Calculated properties

- ZrB2(0001) (P6/mmm)/GaGeTe(0001) (R-3m): r2SCAN+rVV10 shortest interfacial contact distance 2.80 Å, dipole potential step across the interface 0.390 eV
- P-3m1 MgBr2(0001) on P63mc CdBr2(0001) [4H polytype]: r2SCAN+rVV10 work per unit area to separate the interface into two free surfaces 0.196 J/m^2, shortest interfacial contact distance 3.94 Å, dipole potential step across the interface -0.0494 eV
- AgNb gate on amorphous HfO2: r2SCAN with HSE06 band edges (remark: a learned potential made the glass; doubtful) barrier height Φ_Bp 4.01 eV
- I4/mmm Ba2SnO4(001) on Pn-3m Cu2O(110): r2SCAN+rVV10 shortest interfacial contact distance 1.79 Å
- Fm-3m NbC(100) on Fm-3m TaC(100): r2SCAN+rVV10 work per unit area to separate the interface into two free surfaces 3.77 J/m^2, shortest interfacial contact distance 2.23 Å, work function of NbC minus that of TaC 0.0890 eV
- Sr4As2O(001) (I4/mmm)/RbBr(100) (Fm-3m): r2SCAN+rVV10 work per unit area to separate the interface into two free surfaces 0.634 J/m^2, shortest interfacial contact distance 3.11 Å, dipole potential step across the interface 0.711 eV
- Pca21 ZrO2(100) on P-421m BaSe3(001): r2SCAN+rVV10 with HSE06 band edges VBO (ZrO2 relative to BaSe3) -2.25 eV, CBO (ZrO2 relative to BaSe3) 1.40 eV
- CuZr gate on amorphous ZrO2: r2SCAN with HSE06 band edges (remark: a learned potential made the glass; doubtful) barrier height Φ_Bp 4.10 eV
- YSi/InAs(110) Schottky contact: r2SCAN with HSE06 band edges (remark: this method failed a lab check: a barrier's change between two contacts on one III–V crystal; this method failed a lab check: a barrier's change between two nitrides or other such compounds on Si or Ge) barrier height Φ_Bn -0.782 eV, barrier height Φ_Bp 1.03 eV
- Ti(10-11)/1L-α-In2Se3 (tetrahedral In down) contact: r2SCAN+rVV10 (remark: the sheet didn't stay whole) unrelaxed work of adhesion 6.03 J/m^2, interlayer spacing at the contact 1.29 Å, WF of the contact 4.01 eV, vacuum level shift on adding the 2D layer 1.33 eV
- P42/mnm Ti2N(210) on F-43m ZnS(110): r2SCAN+rVV10 shortest interfacial contact distance 2.36 Å, dipole potential step across the interface -0.802 eV
- InPO4(011) (Cmcm)/ZnS(100) (F-43m): r2SCAN+rVV10 work per unit area to separate the interface into two free surfaces 1.28 J/m^2, shortest interfacial contact distance 1.95 Å, dipole potential step across the interface -0.485 eV
- β-In0.5Ga1.5O3/β-Al0.25In0.25Ga1.5O3 on β-In0.5Ga1.5O3(010): a dielectric-dependent hybrid + spin-orbit coupling (remark: this method failed a lab check: barrier for holes) VBO (β-In0.5Ga1.5O3 relative to β-Al0.25In0.25Ga1.5O3) -0.0214 eV
- BaO(001) covered by Ru(0001): r2SCAN+rVV10 metal–substrate distance 2.29 Å
- NbN(10-10) (P-6m2) deposited on NdGaO3(001) (Pnma): r2SCAN+rVV10 with HSE06 band edges (remark: this method failed a lab check: a barrier's change between two metals on one substrate; 4f levels left out) barrier height Φ_Bn 2.00 eV, barrier height Φ_Bp 3.67 eV
- KMgF3(110) covered by Cu(001): r2SCAN+rVV10 metal–substrate distance 2.01 Å
- Ta2B(101) (I4/mcm) deposited on Tl2BeF4(001) (Pnma): r2SCAN+rVV10 with HSE06 band edges (remark: this method failed a lab check: a barrier's change between two metals on one substrate) barrier height Φ_Bn 1.65 eV, barrier height Φ_Bp 3.41 eV
- Zn0.25Cd0.5Mg0.25Se/CdSSe (31.25% Se) interface grown on CdS0.6875Se0.3125(001): HSE06 + spin-orbit coupling CBO (CdS0.6875Se0.3125 relative to Zn0.25Cd0.5Mg0.25Se) -0.342 eV, VBO (Zn0.25Cd0.5Mg0.25Se relative to CdS0.6875Se0.3125) 0.126 eV, calculated band gap of Zn0.25Cd0.5Mg0.25Se 2.02 eV, calculated band gap of CdS0.6875Se0.3125 1.80 eV
- Cu(110) (Fm-3m)/ZnSnSb2(110) (I-42d): r2SCAN+rVV10 shortest interfacial contact distance 2.51 Å, dipole potential step across the interface 0.0172 eV
- ZnGa2S4(100) (I-4)/SrWO4(001) (I4_1/a): r2SCAN+rVV10 work per unit area to separate the interface into two free surfaces 0.375 J/m^2, shortest interfacial contact distance 1.92 Å, dipole potential step across the interface 1.16 eV
- Ag(100) (Fm-3m)/CdSe(100) (F-43m): r2SCAN+rVV10 shortest interfacial contact distance 2.74 Å, dipole potential step across the interface -0.110 eV
- R-3m Sb(0001) on Im-3m Cr(110), fit 2: r2SCAN+rVV10 work per unit area to separate the interface into two free surfaces 1.81 J/m^2, shortest interfacial contact distance 2.68 Å, work function of Sb minus that of Cr -0.710 eV
- Im-3m Na(110) on Fd-3m ZrW2(111): r2SCAN+rVV10 work per unit area to separate the interface into two free surfaces 1.66 J/m^2, shortest interfacial contact distance 2.99 Å, work function of Na minus that of ZrW2 -2.17 eV
- Fm-3m CaF2(111) on Fm-3m ThO2(111): r2SCAN+rVV10 work per unit area to separate the interface into two free surfaces 1.64 J/m^2, shortest interfacial contact distance 2.37 Å, dipole potential step across the interface -0.00882 eV